Calculated properties

Within optB86b-vdW on r²SCAN geometries, Au on N's site in Ta4N5 (I4/m) (the lowest of the inequivalent sites, rich limits set by the pure elements or spontaneous vacancies, ignoring other compounds) (remark: not checked against measurements) is found to have a defect formation energy of dissolved Au, Ta-rich chemical potentials, bulk Au reference of 2.88 eV and a defect formation energy of dissolved Au, N-rich chemical potentials, bulk Au reference of 4.92 eV.

Within r²SCAN, the 11 O atoms (those within 4 Å of the defect) at an O vacancy (charge +2; the missing O was bonded to 2 In and 2 Zn; nearest metals Zn at 2.1 Å, In at 2.2 Å, In at 2.3 Å, Zn at 2.4 Å and Zn at 3.2 Å) in amorphous multicomponent oxide with In, Ga and Zn cations in a mole ratio of 5:1:6 (remark: not checked against measurements; a learned potential made the glass; without the cell's charged background, about 0.2 eV higher per unit of positive charge) is found to have an initial-state ⟨E_B(defect) − E_B(no defect)⟩ for the O 1s level of the same atoms of 0.29 eV.